## AgI [I-4m2, no. 119], substitutional Te on the I site, under +3% of biaxial strain in the (001) plane, 1 in 16
GGA-PBE results
length of lattice vector a: 4.827 Å
unit-cell edge length c: 6.260 Å
average of the 4 shortest interatomic distances from the doping site: 2.714 Å
volumetric strain based on volume per atom: -0.847 %

## YLu2N3 [Immm, no. 71]
GGA-PBE results
length of lattice vector a: 3.401 Å
b lattice parameter: 4.813 Å
unit-cell edge length c: 10.21 Å
theoretical density: 9.559 g cm⁻³
⟨d_NN⟩: 2.386 Å
shortest interatomic distance: 2.377 Å